We ran LC-ωPBE-D3(BJ)/SMD//B3LYP-D4 on the aqueous reaction H10F2N4Si4 (SMILES F[Si]1(F)N[SiH2]N[SiH2]N[SiH2]N1) + H2O → SiF2(OH)(NHSiH2NHSiH2NHSiH2NH2) (1 molar in pure water, molecules treated as undissociated, explicit solvent omitted) (remark: checked against only a few measurements) and found that its change in Gibbs energy on reaction at 25 °C is -18.3 kJ mol⁻¹.

We ran TASK on r2SCAN geometries on InAlP2 (P-4m2) with Be on 6.25% of the In sites (6.8×10²⁰ cm⁻³) (ordered alloy, periodic array of neutral dopants, at the undoped r2SCAN lattice, no spin-orbit coupling) (remark: the same calculation in HSE06 missed its lab check) and found that its hole optical effective mass is 0.653 mₑ and its ωp (unscreened) is 1.20 eV.

We ran r2SCAN+rVV10 on the etch step (*CH2)(*O)2SiF + CH3F(g) → (*CH2)(*O)SiF2 + *OCH3 (CH3F breaking the Si-O back bond; CH2 in place of one of the site's O neighbours) on SiO2(101) surface in the α-cristobalite phase with a silanol number of 4.9 OH/nm² (single silanols) (periodic slab with a lateral area of 1.63 nm²) and found that its r(Si–F) (newly formed bond, product) is 1.61 Å and its r(O–C) (newly formed bond, product) is 1.45 Å.

When the (Hf_Al + Zr_Al) complex in AlN (charge -1, spin 1/2, about Cs symmetry, nucleus: Zr with 5 N at 2.11 to 2.67 Å, part of the defect and with the most spin) is calculated with DD-PBE0 on HSE06 geometries, the Voronoi spin population of the atom is 0.303 electrons.

When the reaction In-O + H2S → In-SH + H-O of one molecule with one In-O bond in amorphous InGaZnO4 (at one 2.07 Å bond picked for a low transition state and for a low product, with the attacked In bonded to 5 O, and the leaving O to 1 Zn, 2 Ga and 1 In at angles of 93°, 117° and 129° to the bond) is calculated with rev-vdW-DF2 on r2SCAN+rVV10 geometries (remark: the same calculation in r2SCAN+rVV10 missed its lab check on reaction energies; a learned potential made the glass; other bonds change too; the search is unsure in glasses with a metal; the molecule splits at another bond first; the attacked bond doesn't fully break), the reaction energy relative to the gas-phase molecule and the pristine glass (negative = exothermic) is -0.05 eV.

We ran RPBE on rescaled rev-vdW-DF2 geometries on an interstitial N atom in the subsurface layers of the Ni/Si-terminated NiSi(010) slab (axes b < a < c, weakest-bound N of an adlayer of 5.2 atoms/nm² (3 per cell) moved below the surface to its most stable site 2.15 to 4.3 Å deep, other N atoms left on the surface) (remark: the same calculation in rev-vdW-DF2 missed its lab check on pure metals) and found that its energy relative to adsorbed N is 2.59 eV.

When thermal ALD of Pt on Pt(111) from Pt(CH2CHCH2)2, then H2O2 (doses: 10 Pa for 2 s then 100 Pa for 10 s, with 5 s purges) is calculated with a mean-field microkinetic model on optB88-vdW//rev-vdW-DF2 (worse than guessing on published processes) (remark: this model missed its lab check; the precursor already loosens a ligand as it lands; the model has no sink for the precursor's carbon, so any that stays limits growth; saturation is unsure, as dense layers rebuild the surface; unlimited, CVD-like growth from an endless supply of gas, with solid C favoured), the net Pt GPC at 100 °C is 90 atoms/nm², the net Pt GPC at 200 °C is 600 atoms/nm² and the net Pt GPC at 400 °C is 80 atoms/nm².

We ran r2SCAN+rVV10 on the reaction Cu* + Br* + Hacac(g) → Cu(acac)* + HBr(g) at a top Cu atom (originally bonded to 3 Br) on (110) surface of CuBr (lateral cell area of 1.78 nm²) (remark: not checked against measurements; the whole slab distorted, so it may not be the real surface) and found that its energy change on ligand uptake is 0.88 eV.

We ran GGA-PBEsol on Si-doped Pbcn Hf0.75Zr0.25O2 (3.12 cat.% Si) (fully relaxed, single Hf23Zr8SiO64 SQS) (remark: not checked against measurements) and found that its energy relative to the polar orthorhombic Pca2_1 phase is 53.4 meV per formula unit.

We ran harmonic transition-state theory on RPBE//rev-vdW-DF2 on the reaction MoCp2Cl2* → Mo(cyclo[CCHCHCHCH])CpCl2* + H* on Mo(110) precovered with 9.1 NH per nm² (simulation cell of 1.75 nm² in the surface plane) (remark: the layer has a lower arrangement that the search missed; the layer rearranges into a higher form than its reference, and a lower one may exist; the barrier may be too low, as DFT didn't follow the whole path; any barrier to entering the layer is left out; may be too fast, as any rise to the separated fragments isn't counted) and found that its base-10 logarithm of the reaction probability per incident gas molecule at 300 °C, if not blocked by the layer is -21.4.

When an O atom (bonded to 1 Ga and 3 Zn; 3.45 Å from the defect) at interstitial H (charge -1; as a hydroxyl; nearest metals Zn at 2.6 Å, Zn at 2.7 Å, Zn at 2.9 Å, Ga at 3.0 Å and In at 3.2 Å) in amorphous InGaZnO_x (In/Ga/Zn molar ratio 1/3/6) is calculated with r²SCAN (remark: not checked against measurements; a learned potential made the glass; it may ionize in a larger cell; metals trap two of the electrons, and in HSE06 such forms are almost never as stable as charge +1; without the cell's charged background, about 0.2 eV higher per unit of positive charge; with the core hole its sign may differ), the initial-state O 1s core-level shift (CLS) from the mean O binding energy in the defect-free film is 0.26 eV and the initial-state contribution to the O 1s binding energy shift, referenced to the same atom with no defect present is -0.05 eV.

When the scission of the Si-N bond of Si(NH2)3-NH2 (a Si3N4 model cluster) by OH⁻ in aqueous solution (1 extra explicit H2O, 1 M etchant, associative mechanism) is calculated with LC-ωPBE-D3(BJ)/SMD//B3LYP-D4 (remark: this method missed its lab check; the change with temperature is unreliable; with so few waters the barrier may be far off; ωB97M-V's Si-N barriers are far below those from measured etch rates), the lg(k/s⁻¹) per bond from Eyring theory at 80 °C and c(etchant) = 1 mol/L is 1.3.

When a Cl atom (in Cl3Ti; bonded to Ti; Cl-Ti 2.27 Å) of the adsorbed product of the step TiCl4 → TiCl3* + Cl* on bare MgO(100) surface (coverage = 0.71/nm2) is calculated with r2SCAN ΔSCF on r2SCAN+rVV10 geometries (remark: not checked against measurements; the product may have lower forms), the Cl 2p3/2 core-electron binding energy shift (ΔCEBE) relative to Cl bound to Ti in an isolated TiCl4 molecule is -3.30 eV, the initial-state component of the Cl 2p3/2 binding energy shift with respect to Cl bound to Ti in gaseous TiCl4 is -2.33 eV and the Cl 2p3/2 core-level shift minus its initial-state part, relative to Cl bonded to Ti in gas-phase TiCl4 is -0.97 eV.

We ran ωB97M-V without VV10//ωB97X-D3(BJ) on gaseous TiCl3(Me-amd) (name: trichloro(N,N'-dimethylacetamidinato)titanium) (remark: not checked against measurements) and found that its static isotropic electronic polarizability α_iso is 21.7 Å³.

We ran ωB97X-D3(BJ) on the activated complex in the gas-phase protolytic reaction between BBr(OH)2 and H2O that yields B(OH)3 and HBr (via the spin-singlet route) and found that its B-Br distance (breaking bond) is 2.55 Å, its MBO(B–Br) for the breaking bond is 0.49, its H-O distance (breaking bond) is 1.05 Å, its MBO(H–O) for the breaking bond is 0.70, its bond-forming B···O distance is 1.54 Å and its forming-bond B-O Mayer BO is 0.85.

When the reaction Ti(CH3)Cl3* → Ti(CH2)Cl3* + H* on Al-terminated γ-TiAl(110) precovered with 8.8 Cl per nm² (simulation cell of 1.37 nm² in the surface plane) is calculated with harmonic transition-state theory on optB88-vdW//rev-vdW-DF2 (remark: the same calculation in rev-vdW-DF2 missed its lab check on clean surfaces' barriers; the layer has a lower arrangement that the search missed; the surface itself rearranges; counts from the reactant's rearranged layer; the search may have missed a lower arrangement of the layer; may include a further rebuilding of the surface; the layer is metastable; may be too fast, as any rise to the separated fragments isn't counted), the base-10 logarithm of the reaction probability per incident gas molecule at 300 °C, if not blocked by the layer is -10.3.